[PBEsol] Pt_3 cluster on the clean RuO2(110) surface, most stable 3D or vertical isomer (remark: the slab's magnetism may be an artefact): minimum Pt–Pt distance within the cluster = 2.41 Å, min. distance to a surface oxygen atom = 1.97 Å, Σq_Bader over the cluster atoms = 0.51 e, net spin magnetisation of the cluster by Hirshfeld partitioning = 0.0 Bohr magnetons, adhesion energy relative to the free cluster frozen in its supported geometry (positive = bound) = 5.46 eV